Ti2PtNiSi2 [R3m], neutral Si vacancy (4-fold site), 24-atom cell / r²SCAN / average displacement of first-nearest-neighbor atoms away from the defect site 0.052 Å / maximum host-atom displacement 0.089 Å
PdNiSn$_{4}$ [P2$_{1}$/c] / HSE06 / calculated electronic band gap 0.0 eV
Sr$_{2}$FeTaO$_{6}$ [P2$_{1}$/c], (010) facet, t$_{film}$ = 11.2 Å / PBEsol (remark: not the ground state) / highest spin moment of any atom 3.805 μ_B
MgAg2AsS4 [I-4], neutral Mg vacancy, 32-atom cell / r²SCAN / average displacement of first-nearest-neighbor atoms away from the defect site -0.134 Å / maximum host-atom displacement 0.280 Å